Within LAK with a full core hole on r2SCAN geometries, an O atom (neighbours Zn at 1.90 Å (which has 4 O), In at 2.05 Å (5 O), In at 2.21 Å (4 O), In at 2.38 Å (6 O); 2.36 Å from the defect) at an O vacancy (charge 0; the missing O was bonded to 3 In; nearest metals In at 1.8 Å, In at 1.9 Å, In at 2.4 Å, Zn at 3.0 Å and In at 3.8 Å) in amorphous indium zinc oxide with an atomic In:Zn ratio of 5:1 (1 eV broadening, energies calibrated against the measured ZnO peak) (remark: such values missed their lab check; a learned potential made the glass) is found to have a rising-edge energy at 0.25 Mb in the O K-edge absorption spectrum of 531.24 eV, a normalized first moment of the O K-edge XAS spectrum over 528–548 eV of 538.30 eV, an O K-edge NEXAFS peak position (1st of 2) of 534.5 eV and an energy of the 2nd of 2 maxima in the oxygen K-edge X-ray absorption spectrum of 538.5 eV.

Within r²SCAN, Ni substituting for Si at the coincidence interface of C54 TiSi2(001) with Si-terminated 3C-SiC(111) (1 solute per 0.59 nm², 3:7 surface-cell coincidence, twist 10.7°, SiC strain 1.6% and 1%, axes set so that a < b < c) (remark: this method missed its lab check; an idealized interface, with no sites tried inside the SiC) is found to have a ΔW_sep per solute atom (Rice-Wang), solute on the TiSi2 fracture surface, negative for embrittlement of 0.03 eV and a segregation-induced change in W_sep per unit area (solute staying on the TiSi2 fracture surface) of 0.01 J m-2.

Within RPBE on r2SCAN geometries, dissolved La in cubic copper (Fm-3m) (remark: the same calculation in r2SCAN missed its lab check on differences between solutes) is found to have an equilibrium activation energy for diffusion by the vacancy mechanism, relative to its most stable site of 0.93 eV.

cubic Mo3Al (Pm-3n) (Cr3Si-type, uniaxial tension along [100], other stress components relaxed) was studied in r²SCAN (remark: not checked against measurements; in r2SCAN an instability sets in before the peak), where its ε_eng at peak tensile stress equals 27.5 %.

Within PBEsol + Landauer transport, L12 Al3Sc Σ5 (310)[001] STGB containing W substituted for Sc (GB solute coverage = 1.89 atoms nm⁻²) (remark: the same calculation in r2SCAN missed its lab check on pure metals' clean boundaries; may not be converged) is found to have a ΔγGB (specific resistance change from the clean GB) of 0.18 fΩ m², a RA product of 1.94 fΩ m², an average probability of electron reflection of 53.0 % and a Landauer G/A of 0.2732 ×10¹⁵ S/m².

Within r2SCAN+rVV10, antipolar Pbca-ZrO2 with 6.25% of the host cations replaced by neodymium and 1.56% of the oxygen sites left vacant to compensate (coherent with the (001) plane of the polar phase at -2% biaxial strain, in its own most stable orientation, one SQS supercell (Zr30Nd2O63)) is found to have a mean atomic charge of Nd from Bader analysis of 2.20 e, a mean atomic charge of Zr from Bader analysis of 2.68 e and a mean atomic charge of O from Bader analysis of -1.35 e.

Within rev-vdW-DF2, the band of the antisymmetric C-H stretch of CH3 bonded to Si (6 modes per cell) at the reacting site before the step O-SiMe3* + SiH2(NEt2)2 → O-SiH2(NEt2)* + SiMe3(NEt2) (earlier: SiMe3(NMe2) binds at O-H and loses NMe2 as HNMe2) on α-cristobalite SiO2(101) surface with 4.9 single silanol groups per nm² (1.6 nm² surface cell) is found to have an average length of the bonds undergoing the stretching vibration of 1.103 Å.

Within HSE, Nb on Hf's site next to a vacancy of O in monoclinic HfO2 (P21/c) (charge 0, spin 1/2, on the O site with 4 Hf at a mean 2.20 Å, about C1 symmetry, nucleus: O with 1 Nb at 2.04 Å and 2 Hf at 2.05 to 2.11 Å, 2.04 Å from the atom with the most spin) (remark: the sign means little, as η is near 1) is found to have a ¹⁷O quadrupole coupling constant of 1.57 MHz and an EFG asymmetry parameter η of 0.91.

Within r2SCAN with half a core hole, an O atom (neighbours Zn at 1.86 Å (which has 4 O), In at 2.07 Å (5 O), In at 2.09 Å (5 O); 1.98 Å from the defect) at an O vacancy (charge +2; the missing O was bonded to 2 In, 1 Ga and 1 Zn; nearest metals In at 2.5 Å, Zn at 2.5 Å, In at 2.6 Å, Ga at 3.1 Å and Ga at 3.1 Å) in amorphous In-Ga-Zn oxide (In:Ga:Zn = 3:2:1) (1 eV broadening, energy scale calibrated to ZnO's measured peak) (remark: not checked against measurements; a learned potential made the glass) is found to have an O K-edge XANES peak height (absolute cross section, peak 1 of 3) of 1.12 Mb, an oxygen K-edge photoabsorption cross section at peak 2 of 3 of 1.20 Mb and an O K-edge XANES peak cross-section (peak 3 of 3) of 0.38 Mb.

a threefold-coordinated Si defect (bonded to three Si) to which O is added, near the interface of HfSiO4 on (001)-oriented Si (bottom interface Si(001)/HfSiO4, no. 2, 0.6 Å on the Si side) was studied in HSE (remark: one site in one model; a metastable level; a lower structure may be missing; the passivant also bonds to other atoms; the defect moves or rebonds away from this site; its rebonding leaves an atom further out short of a bond; this method missed its lab check), where its +1/0 trap level above the silicon valence band edge equals 0.34 eV.

A Hf-for-Si substitution next to a C-for-Si substitution in beta-silicon nitride (P63/m) (spin-polarized, total moment 1 μB at charge state -1 and 0 μB at charge state -2) was studied in DD-r2SCAN + one-dimensional multiphonon theory with HSE06 coupling (remark: it has rearranged away from the named sites; the carrier changes its orbital on the way; one vibration describes it poorly; such values missed their lab check badly, and real capture can be far faster), where its electron-capture cross section of the -1 charge state at room temperature, direct multiphonon process equals 8.3e-18 cm².

SiHBr(ads) → SiH(ads) + Br(ads) on Si-terminated Mo5Si3(110) was studied in optB88-vdW//rev-vdW-DF2 (remark: not checked against measurements), where its reaction energy at infinite separation of the adsorbed species equals -0.45 eV.